We ran r2SCAN50 on Mg2CdHg5S8 (space group I-42m) (remark: doubtful: it includes the strain energy of another functional's geometry) and found that its ΔH_mix relative to MgCd3S4 (P-4m2) and MgHg3S4 (P-4m2) is 0.038 meV/atom.
When MgCdHg2S4 (space group P-4m2) is calculated with r2SCAN50 (remark: doubtful: it includes the strain energy of another functional's geometry), the ΔH_mix relative to MgCd3S4 (P-4m2) and MgHg3S4 (P-4m2) is -0.036 meV/atom.
When Mg2Cd5HgS8 (space group Fmm2) is calculated with hybrid DFT (HSE06), the ΔH_mix relative to MgCd3S4 (P-4m2) and MgHg3S4 (P-4m2) is 0.314 meV/atom.